Computed values

* CsPuCO5 [P63/mmc]: PBEsol lowest optical phonon at the zone centre (negative if imaginary) 37.51 cm⁻¹
* MnTaVGe [F4̄3m]: SOGGA density of states within about 0.2 eV of the Fermi level 1.248 states/eV per atom, mean Fermi velocity 2.460 10⁵ m/s, elastic constant C11 199.2 GPa, elastic constant C12 227.6 GPa, elastic constant C44 36.87 GPa
* Pt₃Hf₅ [P4̄m2]: PET-MAD-S 1.6 (machine-learned potential) bulk modulus 153 GPa
* AgCa₂LiCl₆ [R3], under biaxial strain of +1% in the (0001) plane: r2SCAN mean electron effective mass 0.52 m_e
* Ni₄YB [P6/mmm], pressurized to 5 GPa: SevenNet-0 (machine-learned potential) volume 12.1 Å³/atom
* NiCu₂Fe₅ [R3̄m]: PBEsol net magnetic moment 1.69 μB/atom
* PdMnSeS₃ [Cm], +1.6% axial strain in the [010] direction: r²SCAN+rVV10 longest distance from Pd to its first shell of neighbours 2.496 Å, mean transverse strain -0.880 %
* Cd₄FeHf [F4̄3m], cell parameters taken from HfFeZn₄: PBEsol+DMFT calculated band gap 0.54 eV